Simulation summary

Formula  Symmetry  Case  Functional  Heat of solution of Mo [eV]  Heat of solution of Mo at saturation [eV]  Change of volume by one atom of Mo [Å³]
rocksalt hafnium nitride  -  Mo as a dilute alloying solute  r2SCAN  1.55  1.82  -2.1
HfTi5C5  C2/m  dilute Mo solute  r2SCAN  0.54  0.59  -0.8
ordered Hf0.75Ti0.25N  R-3m, #166  Mo as a dilute alloying solute  r2SCAN  0.59  0.74  -2.1
B27 hafnium monoboride  -  Mo as a dilute alloying solute  r2SCAN  0.22  0.49  -6.5
ZrTi4N  C2/c, #15  Mo as a dilute alloying solute  r2SCAN  0.43  0.70  -7.6
α-Ta5Si3  I4/mcm  dilute Mo solute  r2SCAN  -0.77  -0.20  -2.8
AlB2-type zirconium diboride  -  Mo as a dilute alloying solute  r2SCAN  -0.64  0.70  -5.4
Ti4N5  I4/m, #87  Mo as a dilute alloying solute  r2SCAN  -1.33  0.20  0.5